First-principles data

r2SCAN meta-GGA gives sulfur at the Σ5 (001) twist grain boundary in face-centered cubic rhodium (solute coverage of one atom per 0.72 nm²) (remark: not checked against measurements) a segregation energy to the free surface, referenced to a substitutional solute in bulk Rh, without solute migration to another surface site after cleavage (negative favours segregation) of -3.47 eV.